DFT results

compound, case, method, remark, result
low-density amorphous structure of InGaZnO4 at 5.53 grams per cubic centimetre, "In atom (neighbours O at 2.04, 2.07, 2.13 and 2.14 Å; nearest metal Ga at 3.05 Å; 2.18 Å from the defect) at an O vacancy (charge +2; the missing O was bonded to 1 In, 1 Ga and 1 Zn; nearest metals Ga at 1.8 Å, Zn at 1.8 Å, In at 2.2 Å, Zn at 2.8 Å and Zn at 3.3 Å)", HSE06 on r2SCAN geometries, "such values missed their lab check, which had only other elements; a learned potential made the glass", ¹¹⁵In quadrupolar coupling constant C_Q 351 MHz; quadrupolar asymmetry parameter ηQ 0.58
isolated slab with 5 metal-atom layers built from bulk non-polar Pbcn HfO2 in the (111) orientation, "indexing cell 4.9 Å × 5.7 Å × 5.2 Å, H2O uptake of 2 per 48 Å² per side", one-shot HSE06 on r2SCAN+rVV10 orbitals and geometries, not checked against measurements, "formation energy relative to monoclinic P21/c bulk and gas-phase H2O at 0 K 139.3 meV per cation; bulk energy difference ΔE, parent phase minus monoclinic (P21/c) phase 65.4 meV per cation"
α-quartz SiO2(0001) with 9.7 F per nm², "recoil ejection of F from the surface, kick along the outward normal to the F atom, which has 1 F-Si bond to the surface and is outermost, 1.44 nm² cell at 0 K, one trajectory after a recoil of 8.681 eV", r2SCAN molecular dynamics, -, potential energy change at 5.97 fs 1.85 eV; potential energy change at 13.07 fs 4.02 eV; potential energy change at 22.09 fs 5.67 eV; potential energy change at 33.62 fs 6.52 eV; potential energy change at 47.55 fs 6.91 eV; potential energy change at 63.38 fs 7.28 eV
Si at the Σ13 (31-40)[0001] STGB in hcp Ru, solute concentration at the boundary of 1 atom/0.83 nm², DFT (r2SCAN), only its sign was checked against measurements; the host has moments that may be an artifact, "Rice-Wang change in cleavage work per impurity atom (negative when embrittling), impurity left in place on cleavage -0.21 eV; work of separation with solute minus that without, per area (solute not moved to another surface site after cleavage) -0.04 J/m2"